DFT results

Compound & Symmetry & System & Theory & Remark & EA [eV] \\
\hline
(0 1 0) InGaAlP3 surface & No. 44 & 5.9 Å film & r2SCAN+rVV10 & - & 4.95 \\
(11-20) In2PSb surface & No. 156 & 8.7 Å film & DFT-PBE & - & 3.83 \\
(1 1 1) vacancy-ordered double perovskite cesium tin(IV) iodide surface & - & 20.9 Å film & DFT-PBE & - & 5.30 \\
(1 0 0) Si2CN4 surface & No. 41 & 11.0 Å film & DFT (LDA) & - & 3.30 \\
AsSbBr3I3 & - & 2D form & revPBE & doubtful & 3.83 \\
(11-20) Zn2SSe surface & No. 160 & 5.8 Å film & DFT-PBE & - & 3.60 \\
(1 0 0) Zn6TeS2Se3 surface & No. 5 & 11.9 Å film & DFT-PBEsol & - & 3.85 \\
Mg2Zn2Br7Cl & - & 2D form & DFT-PBEsol & - & 3.51 \\
(11-20) CuPt-ordered InGaSb2 surface & - & 11.4 Å film & PBE+D3(BJ) & - & 4.07 \\
GaAl3O6 & R-3 & (11-20) surface, 7.3 Å film & DFT-PBEsol & - & 4.52 \\
(1 1 1) cubic barium chloride surface & No. 225 & 16.7 Å film & DFT (LDA) & - & 1.97 \\
(11-20) Al2PAs surface & No. 156 & 7.9 Å film & DFT-HSE06 & - & 3.61 \\